According to r2SCAN, Fr2ZnCdI6 (space group P-3m1) (on the lattice of Fr2MgZnI6) has an avg. NN distance r_NN of 3.147 angstrom and an average Cd-site bond length (6 nearest neighbors) of 2.976 angstrom.